First-principles data

SrAg2Sn2 (I4/mmm)
functional: HSE06
calculated band gap: 0.00 eV